Simulation summary

Q: What does r2SCAN meta-GGA give for oxygen incorporated on the nitrogen sublattice (ON) in Ca2Fe2Ge2N (No. 12) (1 out of 4)?
A: The D(E) averaged from about 0.4 eV below to about 0.4 eV above EF is 0.509 states/eV per atom, the spin polarization around the Fermi energy is -23.44 %, the net spin magnetisation per cell is 22.68 μB and the maximum site-projected spin moment is 2.765 μB.

Task: estimate the DFT (PBEsol) result for the neutral platinum vacancy (VPt) (next to 4 Ag and 8 Pt) in Pt3Ag5 (No. 123) (supercell size: 32 atoms).
Answer: D(E) averaged from about 0.4 eV below to about 0.4 eV above EF 0.685 states/eV per atom

Q: What does HSEsol give for platinum incorporated on the silicon sublattice (PtSi) in A15 trichromium silicide (1 out of 8)?
A: The D(E) averaged from about 0.4 eV below to about 0.4 eV above EF is 0.510 states/eV per atom.

Q: What does SOGGA give for MgCu5 (No. 216)?
A: The D(E) averaged from about 0.4 eV below to about 0.4 eV above EF is 0.362 states/eV per atom.

Q: What does r2SCAN meta-GGA give for the neutral sulfur vacancy (VS) (site 6 of 6) in Mo3SnS6Se2 (No. 156) (supercell size: 36 atoms)?
A: The D(E) averaged from about 0.4 eV below to about 0.4 eV above EF is 0.116 states/eV per atom.

Task: estimate the HSEsol result for palladium incorporated on the cobalt sublattice (Pd_Co) in L12 VCo3 (1 out of 24).
Answer: D(E) averaged from about 0.4 eV below to about 0.4 eV above EF 0.413 states/eV per atom

Q: What does r2SCAN+rVV10 give for cobalt incorporated on the nickel sublattice (CoNi) in ZrNi4In (No. 216) (1 out of 16)?
A: The D(E) averaged from about 0.4 eV below to about 0.4 eV above EF is 0.810 states/eV per atom.

Task: estimate the r2SCAN+SOC result for the neutral antimony vacancy (VSb) in Ti4SbN2S (No. 187) (supercell size: 32 atoms) (remark: doubtful: the average over energy may be far from the value at the Fermi level itself, and can even change the other way).
Answer: D(E) averaged from about 0.4 eV below to about 0.4 eV above EF 0.530 states/eV per atom

Task: estimate the HSE06 hybrid DFT result for indium incorporated on the antimony sublattice (In_Sb) in A15 V3Sb (1 out of 8).
Answer: D(E) averaged from about 0.4 eV below to about 0.4 eV above EF 0.487 states/eV per atom

Q: What does DFT (PBEsol) give for ErFe2Si2 (I4/mmm)?
A: The D(E) averaged from about 0.4 eV below to about 0.4 eV above EF is 1.752 states/eV per atom, the spin polarization around the Fermi energy is -64.64 % and the maximum site-projected spin moment is 2.634 μB.

Q: What does DFT (PBEsol) give for V5MoFe2 (No. 139)?
A: The D(E) averaged from about 0.4 eV below to about 0.4 eV above EF is 0.806 states/eV per atom.

Q: What does HSE06 hybrid DFT give for the neutral cobalt vacancy (VCo) in YCo2Si2 (No. 139) (supercell size: 25 atoms)?
A: The D(E) averaged from about 0.4 eV below to about 0.4 eV above EF is 0.274 states/eV per atom.

Task: estimate the r2SCAN meta-GGA result for bismuth incorporated on the cobalt sublattice (BiCo) in D019 WCo3 (1 out of 18).
Answer: D(E) averaged from about 0.4 eV below to about 0.4 eV above EF 0.673 states/eV per atom, spin polarization around the Fermi energy 8.89 %, net spin magnetisation per cell 10.02 μB and maximum site-projected spin moment 1.091 μB

Task: estimate the r2SCAN meta-GGA result for P substituting for N (site 1 of 6) in Al3B4N6As (R3m) (4.17% P).
Answer: D(E) averaged from about 0.4 eV below to about 0.4 eV above EF 0.043 states/eV per atom

Q: What does HSE06 hybrid DFT give for nickel incorporated on the silicon sublattice (NiSi) in γ-pentaniobium trisilicide (1 out of 12) (remark: doubtful: the average over energy may be far from the value at the Fermi level itself, and can even change the other way)?
A: The D(E) averaged from about 0.4 eV below to about 0.4 eV above EF is 0.499 states/eV per atom.

Q: What does mBEEF give for ordered ScCu2Al0.5Ga2.5 (No. 65)?
A: The D(E) averaged from about 0.4 eV below to about 0.4 eV above EF is 0.289 states/eV per atom.

Q: What does DFT (PBEsol) give for Ta2NbWIr (Fmm2) (remark: doubtful: it relaxed to a cell whose proportions differ from the given one's by over 8%)?
A: The D(E) averaged from about 0.4 eV below to about 0.4 eV above EF is 0.624 states/eV per atom and the ΔH_mix relative to Ta2W2Ir (I4/mmm) and Ta2Nb2Ir (I4/mmm) is -24.54 meV atom⁻¹.

Task: estimate the rev-vdW-DF2 result for YMn2Si2 (I4/mmm).
Answer: D(E) averaged from about 0.4 eV below to about 0.4 eV above EF 0.633 states/eV per atom, spin polarization around the Fermi energy -4.19 % and maximum site-projected spin moment 1.744 μB
Measurements on YMn2Si2 (I4/mmm) find an ordered moment of 2.4 μB (for Mn).

Q: What does LAK give for WCr5 (No. 2)?
A: The D(E) averaged from about 0.4 eV below to about 0.4 eV above EF is 0.608 states/eV per atom.

Task: estimate the DFT (PBEsol) result for Mg substituting for In in Lu2Ni2In (P4/mbm) (1 in 6).
Answer: D(E) averaged from about 0.4 eV below to about 0.4 eV above EF 0.687 states/eV per atom

Q: What does r2SCAN+SOC give for cadmium incorporated on the indium sublattice (CdIn) (site 1 of 3) in In3Ga3P2Sb4 (No. 8) (1 out of 9)?
A: The D(E) averaged from about 0.4 eV below to about 0.4 eV above EF is 0.127 states/eV per atom.

Q: What does MS1 give for Bi substituting for As in CaPd2PAs (I4mm) (1 in 9)?
A: The D(E) averaged from about 0.4 eV below to about 0.4 eV above EF is 0.396 states/eV per atom.

Q: What does DFT (PBEsol) give for BaTi4S8 (R-3m)?
A: The D(E) averaged from about 0.4 eV below to about 0.4 eV above EF is 0.484 states/eV per atom, the arithmetic mean of the Voigt and Reuss shear moduli is 28.52 GPa, the Young's modulus E in the Hill approximation is 70.97 GPa, the c11 is 120.7 GPa, the c12 is 25.77 GPa and the c13 is 19.21 GPa.

Task: estimate the HSE06 hybrid DFT result for CaScZn4 (No. 216).
Answer: D(E) averaged from about 0.4 eV below to about 0.4 eV above EF 0.411 states/eV per atom